Simulation summary

| Formula | Case | Method | Remark | Zirconium 3d5/2 core-electron binding energy shift (ΔCEBE) from the same level in the substrate [eV] |
|---|---|---|---|---|
| bare monoclinic ZrO2(-111) | surface Zr atom (bonded to 6 O, and to C of the adsorbate; 0.8 Å below the adsorbate-free surface's top heavy atom) beside intact adsorbed AlEt3, coverage 0.75 per nm² | HSE06 ΔSCF on r2SCAN+rVV10 geometries | its lab check passed, but had no case like this; less sure for a transition metal in a compound | 0.01 |